{"compound": "orthorhombic Ge1 Zn3", "space_group": "Pmmn", "system": "in the Cu₃Ge lattice", "method": "PBEsol", "average DOS within approximately ±0.4 eV of the Fermi level [states/eV per atom]": 0.277}
{"compound": "tetragonal Co1 Pt9 W2", "space_group": "P4/mmm", "method": "HISS", "average DOS within approximately ±0.4 eV of the Fermi level [states/eV per atom]": 0.382, "spin polarization near EF [%]": -54.57, "largest local spin magnetic moment μ_spin [μ_B]": 2.106}
{"compound": "Ni4AgPdSn8", "space_group": "C2/m", "system": "-2% biaxial strain in the (001) plane", "method": "r2SCAN", "average DOS within approximately ±0.4 eV of the Fermi level [states/eV per atom]": 0.324, "strain-induced change in total energy [meV per atom]": 8.857, "average in-plane normal stress (+ tensile, − compressive) [GPa]": -3.655}
{"compound": "rhombohedral Nb3 Se8 Zr1", "space_group": "R-3m", "method": "r2SCAN", "average DOS within approximately ±0.4 eV of the Fermi level [states/eV per atom]": 0.510}
{"compound": "pyrochlore Ca₂Ru₂O₇", "method": "r2SCAN-L", "average DOS within approximately ±0.4 eV of the Fermi level [states/eV per atom]": 0.702}
{"compound": "triclinic Cu13 Pd2", "space_group": "P-1", "system": "biaxial ε∥ = -1.5%, (001) plane", "method": "HSE06", "average DOS within approximately ±0.4 eV of the Fermi level [states/eV per atom]": 0.246}
{"compound": "orthorhombic Co1 Nb15", "space_group": "Cmmm", "system": "+1.6% [010] uniaxial strain", "method": "PBEsol", "average DOS within approximately ±0.4 eV of the Fermi level [states/eV per atom]": 1.151, "strain-induced change in total energy [meV per atom]": 1.483, "uniaxial stress (tension positive) [GPa]": 1.754}
{"compound": "tetragonal Cr2 Rh5 Ru5", "space_group": "P4mm", "system": "P4mm site ordering, fraction of unlike pairs = 62%", "method": "v2-sregTM", "average DOS within approximately ±0.4 eV of the Fermi level [states/eV per atom]": 1.135}
{"compound": "trigonal S1 Se3 Ta1 W1", "space_group": "P-3m1", "system": "at a pressure of 8 GPa", "method": "rev-vdW-DF2", "average DOS within approximately ±0.4 eV of the Fermi level [states/eV per atom]": 0.349}
{"compound": "trigonal C3 Ge1 Si3 Sn1", "space_group": "P3m1", "system": "uniaxially strained by -3% along [0001], zero transverse strain", "method": "r2SCAN", "average DOS within approximately ±0.4 eV of the Fermi level [states/eV per atom]": 0.100, "uniaxial stress (tension positive) [GPa]": -11.87}
{"compound": "monoclinic Co1 Pd6 Pt1 Si8", "space_group": "Pm", "system": "in the CoPtNi₆Si₈ lattice", "method": "r2SCAN", "average DOS within approximately ±0.4 eV of the Fermi level [states/eV per atom]": 0.198}
{"compound": "trigonal Hf3 Se7 Sn1 Te1", "space_group": "P3m1", "system": "biaxial ε∥ = +2.4%, (0001) plane", "method": "LDA", "remark": "doubtful: the average over energy may be far from the value at the Fermi level itself, and can even change the other way", "average DOS within approximately ±0.4 eV of the Fermi level [states/eV per atom]": 0.167}
{"compound": "trigonal Na1 Rb2 Se9 Ta3", "space_group": "P-3m1", "method": "r2SCAN", "average DOS within approximately ±0.4 eV of the Fermi level [states/eV per atom]": 0.344}
{"compound": "Sc3VC2P2", "space_group": "P-3m1", "method": "HSE06", "average DOS within approximately ±0.4 eV of the Fermi level [states/eV per atom]": 0.309}
{"compound": "SrPtAl", "space_group": "P213", "method": "r2SCAN", "average DOS within approximately ±0.4 eV of the Fermi level [states/eV per atom]": 0.478}
{"compound": "trigonal C4 Hf1 Si2 W1", "space_group": "P3m1", "system": "P3m1 site ordering, fraction of unlike pairs = 30%", "method": "HSE06", "average DOS within approximately ±0.4 eV of the Fermi level [states/eV per atom]": 0.221}
{"compound": "Ba2InTe4", "space_group": "P21/m", "system": "+3% biaxial strain in the (001) plane", "method": "HSE06", "average DOS within approximately ±0.4 eV of the Fermi level [states/eV per atom]": 0.060}
{"compound": "trigonal Ba1 Bi1 O6 Pt1", "space_group": "P-31c", "method": "r2SCAN", "remark": "doubtful: the average over energy may be far from the value at the Fermi level itself, and can even change the other way", "average DOS within approximately ±0.4 eV of the Fermi level [states/eV per atom]": 0.638}
{"compound": "orthorhombic Co6 Ta5 W1", "space_group": "Immm", "method": "PBEsol", "average DOS within approximately ±0.4 eV of the Fermi level [states/eV per atom]": 0.944, "polycrystalline shear modulus in the Voigt-Reuss-Hill approximation [GPa]": 62.08, "Young's modulus E in the Hill approximation [GPa]": 172.1, "Poisson's ratio from the Hill-averaged bulk and shear moduli": 0.386, "longitudinal wave speed cL in a polycrystal [km/s]": 4.772, "transverse acoustic velocity vT in polycrystalline form [km/s]": 2.057}
{"compound": "monoclinic Au4 Ge3 Si1 Y4", "space_group": "Cm", "system": "biaxial ε∥ = +1.2%, (010) plane", "method": "optB88-vdW", "average DOS within approximately ±0.4 eV of the Fermi level [states/eV per atom]": 0.428}
{"compound": "TiMoSiC3", "space_group": "P3m1", "method": "mBEEF", "average DOS within approximately ±0.4 eV of the Fermi level [states/eV per atom]": 0.206}
{"compound": "trigonal Nb2 S1 Se9 Sn3", "space_group": "P3m1", "method": "LDA", "average DOS within approximately ±0.4 eV of the Fermi level [states/eV per atom]": 0.315}
{"compound": "tetragonal Co1 Cu1 O4", "space_group": "I4₁md", "method": "LDA", "average DOS within approximately ±0.4 eV of the Fermi level [states/eV per atom]": 0.770, "spin polarization near EF [%]": -13.03, "largest local spin magnetic moment μ_spin [μ_B]": 0.892}
{"compound": "ZrSnSi6C4Ge4", "space_group": "Amm2", "method": "HSE06", "average DOS within approximately ±0.4 eV of the Fermi level [states/eV per atom]": 0.174}
{"compound": "orthorhombic C2 Ge1 Si3", "space_group": "C222", "method": "PBEsol", "average DOS within approximately ±0.4 eV of the Fermi level [states/eV per atom]": 0.126}
{"compound": "orthorhombic Al1 O4 V1 Zn1", "space_group": "Imma", "system": "alternating spin-up and spin-down (110) planes", "method": "r2SCAN", "average DOS within approximately ±0.4 eV of the Fermi level [states/eV per atom]": 0.411, "largest local spin magnetic moment μ_spin [μ_B]": 1.784}
{"compound": "monoclinic Cu8 Ti3", "space_group": "C2/m", "method": "TM", "average DOS within approximately ±0.4 eV of the Fermi level [states/eV per atom]": 0.678, "spin polarization near EF [%]": 4.94, "largest local spin magnetic moment μ_spin [μ_B]": 0.338}
{"compound": "MoIr", "space_group": "Pnma", "method": "MS1", "average DOS within approximately ±0.4 eV of the Fermi level [states/eV per atom]": 0.764}
{"compound": "trigonal S2 Se4 Te4 V5", "space_group": "P3m1", "system": "in the Sn₅S₂Se₄Te₄ lattice", "method": "rev-vdW-DF2", "average DOS within approximately ±0.4 eV of the Fermi level [states/eV per atom]": 1.029, "spin polarization near EF [%]": 72.34, "largest local spin magnetic moment μ_spin [μ_B]": 1.625}
{"compound": "hexagonal Mo1 Se1 Te3 Ti1", "space_group": "P-6m2", "system": "in the NbMoSeTe₃ lattice", "method": "MS-PBEl", "average DOS within approximately ±0.4 eV of the Fermi level [states/eV per atom]": 0.465}
{"compound": "YRu3AlSn", "space_group": "P-6m2", "method": "HSE06", "average DOS within approximately ±0.4 eV of the Fermi level [states/eV per atom]": 0.634}
{"compound": "Ta2TiSiC4", "space_group": "P3m1", "system": "P3m1 order with 20% unlike pairs", "method": "PBEsol", "average DOS within approximately ±0.4 eV of the Fermi level [states/eV per atom]": 0.289, "energy relative to the P3m1 ordering with 40% unlike pairs [meV per atom]": -4.778}